Computed values

Calculations on gaseous Co(NO)(N2) (name: (dinitrogen)(nitrosyl)cobalt) with ωB97M-V//ωB97X-D3(BJ) (remark: not checked against measurements; spin-contaminated) yield an ionization energy (adiabatic) of 6.88 eV. Calculations on gaseous Cu(NMe2) (name: (dimethylamido)copper) with ωB97M-V//ωB97X-D3(BJ) (remark: not checked against measurements; a structure keeps a stray imaginary mode) yield an ionization energy (adiabatic) of 6.68 eV. With r2SCAN-D4//ωB97X-D3(BJ), we obtain for gaseous SF (name: sulfur monofluoride) an ionization energy (adiabatic) of 10.02 eV. With B2GP-PLYP-D3(BJ)//ωB97X-D3(BJ), we obtain for gaseous ZnEtBr (name: bromo(ethyl)zinc) (remark: not checked against measurements) an ionization energy (adiabatic) of 9.36 eV, an electron affinity E(optimized neutral) − E(optimized anion) of 0.27 eV and a negative-ion vertical detachment energy of 1.27 eV. Calculations on gaseous NbI3 (name: niobium triiodide) with ωB97M-V//ωB97X-D3(BJ) (remark: not checked against measurements) yield an ionization energy (adiabatic) of 7.66 eV and an electron affinity E(optimized neutral) − E(optimized anion) of 2.70 eV. With ωB97M-V//ωB97X-D3(BJ), we obtain for gaseous Cu(OAc)2 (name: bis(acetato)copper) (remark: not checked against measurements) an ionization energy (adiabatic) of 9.26 eV and a vertical electron affinity of 1.01 eV. Calculations on gaseous RuO3 (name: ruthenium trioxide) with CCSD(T)//ωB97X-D3(BJ) (remark: not checked against measurements; spin-contaminated) yield an ionization energy (adiabatic) of 10.96 eV. Calculations on gaseous TeOF3 (name: trifluorooxotellurium) with PBE0-D3(BJ)//ωB97X-D3(BJ) (remark: not checked against measurements; a ground state's spin is unsure) yield an ionization energy (adiabatic) of 10.99 eV. Calculations on gaseous AlH2(PMe3) (name: dihydrido(trimethylphosphine)aluminium) with ωB97M-V//ωB97X-D3(BJ) (remark: not checked against measurements) yield an ionization energy (adiabatic) of 5.14 eV. Calculations on gaseous Zn(NEt2) (name: (diethylamido)zinc) with ωB97M-V//ωB97X-D3(BJ) (remark: not checked against measurements; the ion is at best metastable) yield an ionization energy (adiabatic) of 7.10 eV. With ωB97M-V//ωB97X-D3(BJ), we obtain for gaseous (CF3)2CFOCH2 (remark: not checked against measurements) an ionization energy (adiabatic) of 7.90 eV. With r2SCAN-D4//ωB97X-D3(BJ), we obtain for gaseous Ni(MeCp) (name: (methylcyclopentadienyl)nickel) (remark: a ground state's spin is unsure) an ionization energy (adiabatic) of 6.37 eV.